DFT results

Q: What does transition-state theory on rev-vdW-DF2//r2SCAN+rVV10 give for the reaction SiMe2(NMe2)2 → SiMe2(NMe2)* + NMe2* (SiMe2(NMe2)2 = bis(dimethylamino)dimethylsilane) on bare Ru(0001) (1.01 nm² cell, gas at 10 Pa) (remark: this method missed its lab check on sticking probabilities; with estimated vibrations)?
A: The log10 k_fwd (k_fwd in s⁻¹, adsorbed reactant) at 250 °C is 6.8.